1. BaAg2BiSb (No. 129): r²SCAN+rVV10 product of resistivity and electron mean free path along the least favourable axis 173 ×10⁻¹⁶ Ω m²